With r2SCAN, we obtain for Nd2Fe12P7 in P-6 a density of 7.05 g/cm³, an energy above competing phases of 69 meV/atom and a states at Fermi level of 0.51 per eV per atom.